With ωB97M-V/C-PCM//B3LYP-D4 with no outer waters, we obtain for the aqueous equilibrium [CrO2(OH)2] + C4H6O6 ⇌ [CrO2(C4H5O6)(OH)] + H2O (ligand, in any protonation state: L-tartrate) (remark: not checked against measurements, and ωB97M-V/SMD's mean absolute error on binding constants is 9.3 log units) a log10 of the equilibrium constant at 25 °C of -1.3.

With ωB97M-V/SMD//B3LYP-D4 with 12 explicit outer waters plus a DLPNO-CCSD(T) correction found without them, we obtain for the binding of neutral H₃PO₄ to [Sb(H₂PO₄)(OH)₂(H₂O)₂] in water yielding [Sb(H₂PO₄)₂(OH)(H₂O)] and 2 H₂O (ligand, in any protonation state: phosphate) (remark: not checked against measurements, and ωB97M-V/SMD's mean absolute error on binding constants is 2.5 log units) a log10 of the equilibrium constant at 25 °C of 3.0.

With r2SCAN-D4/SMD//B3LYP-D4 with 12 explicit outer waters, we obtain for the aqueous equilibrium [Nb(SO4)(OH)3(H2O)2] + HSO4⁻ + H⁺ ⇌ [NbO(HSO4)(SO4)(H2O)3] + H2O (ligand, in any protonation state: sulfate) (remark: not checked against measurements, and ωB97M-V/SMD's mean absolute error on binding constants is 2.5 log units) a log10 of the equilibrium constant at 25 °C of -8.0.

Calculations on the reaction [TeO(C₂H₃O₂)(OH)₄]⁻ + C₂H₄O₂ ⇌ [TeO(C₂H₃O₂)₂(OH)₃]⁻ + H₂O in aqueous solution (ligand, in any protonation state: acetate) with DLPNO-CCSD(T)/CBS//B3LYP-D4 plus ωB97M-V/SMD solvation with no outer waters (remark: not checked against measurements, and ωB97M-V/SMD's mean absolute error on binding constants is 9.3 log units) yield a log10 of the equilibrium constant at 25 °C of -3.3.

With ωB97M-V/SMD//B3LYP-D4 with no outer waters, we obtain for the binding of neutral C₃H₄O₄ to [Ru(OH)₄(H₂O)₂] in water yielding [RuO(C₃H₂O₄)(H₂O)₃] and 2 H₂O (ligand, in any protonation state: malonate) (remark: not checked against measurements, and ωB97M-V/SMD's mean absolute error on binding constants is 9.3 log units) a log10 of the equilibrium constant at 25 °C of 10.7 and a standard Gibbs energy of reaction at 25 °C of -60.9 kJ/mol.

With ωB97M-V/SMD//B3LYP-D4 with 12 explicit outer waters, we obtain for the reaction [Ge(OH)₅]⁻ + C₆H₆O₃ ⇌ [Ge(C₆H₅O₃)(OH)₄]⁻ + H₂O in aqueous solution (ligand, in any protonation state: maltolate) (remark: not checked against measurements, and ωB97M-V/SMD's mean absolute error on binding constants is 2.5 log units) a log10 of the equilibrium constant at 25 °C of 8.9 and a standard Gibbs energy of reaction at 25 °C of -50.5 kJ/mol.

Calculations on the reaction [Ge(OH)₅]⁻ + C₉H₇NO ⇌ [Ge(C₉H₆NO)(OH)₄]⁻ + H₂O in aqueous solution (ligand, in any protonation state: 8-hydroxyquinolinate) with PBE0-D3(BJ)/SMD//B3LYP-D4 with 12 explicit outer waters (remark: not checked against measurements, and ωB97M-V/SMD's mean absolute error on binding constants is 2.5 log units) yield a log10 of the equilibrium constant at 25 °C of 6.8.

Calculations on the binding of neutral C₆H₁₃NO₄ to [Zr(OH)₄(H₂O)₂] in water yielding [Zr(C₆H₁₀NO₄)(OH)(H₂O)₂] and 3 H₂O (ligand, in any protonation state: bicinate) with r2SCAN-D4/SMD//B3LYP-D4 with no outer waters (remark: not checked against measurements, and ωB97M-V/SMD's mean absolute error on binding constants is 9.3 log units) yield a log10 of the equilibrium constant at 25 °C of 7.0.

With ωB97M-V/SMD//B3LYP-D4 with 12 explicit outer waters, we obtain for the reaction [Ta(C₂O₄)₂(OH)₂(H₂O)]⁻ + C₂H₂O₄ ⇌ [Ta(C₂O₄)₃(H₂O)₂]⁻ + H₂O in aqueous solution (ligand, in any protonation state: oxalate) (remark: not checked against measurements, and ωB97M-V/SMD's mean absolute error on binding constants is 2.5 log units; a species may have a lower form) a log10 of the equilibrium constant at 25 °C of 3.6 and a standard Gibbs energy of reaction at 25 °C of -20.4 kJ/mol.